| Crystal | Space group | Method | Remark | Result |
|---|---|---|---|---|
| Mg4La2PtZn | Amm2 | WC | - | D(E) averaged from about 0.2 eV below to about 0.2 eV above E_F 0.643 states/eV per atom |
| NbSn4S6Se4 | P3m1, no. 156 | r²SCAN | doubtful: it includes the strain energy of another functional's geometry | formation enthalpy -0.6 eV per atom |
| ZrPd2Sb | P63/mmc | HSE06 | - | D(E) averaged from about 0.2 eV below to about 0.2 eV above E_F 0.464 states/eV per atom |
| NaS | Cmce | LDA | - | calculated lowest direct band-gap energy E_dir 1.709 eV |
| CO2 | P42/mnm, no. 136 | SevenNet-0+D3(BJ) (machine-learned potential) | doubtful: it relaxed to a cell whose proportions differ from the given one's by over 8% | formation enthalpy -1.4 eV per atom |
| ordered In0.25Ga0.75P0.5As0.5 | P3m1, no. 156 | HSE06 | - | calculated band gap 1.4 eV |
| La2TaPt4Si3 | P-4m2, no. 115 | HSE06 | - | formation enthalpy -1.1 eV per atom |
| LiGeBiTe3 | P3m1, no. 156 | r²SCAN | - | m_e* 0.24 mₑ |